DFT results

- V_Al near the Al₂O₃/Al₀.₂₅Ga₀.₇₅N(0001) interface, 6.0 Å into the Al0.25Ga0.75N from interface 1, the Ga face, (0001), of Al0.25Ga0.75N against Al2O3, at a site bonded to 4 N: DFT-r2SCAN (remark: one site in one model; shallow levels aren't counted; the defect moves or rebonds away from this site) thermodynamically stable charge state for EF at the Al₀.₂₅Ga₀.₇₅N valence band maximum 3 e, stable charge state at the CBM of Al₀.₂₅Ga₀.₇₅N -3 e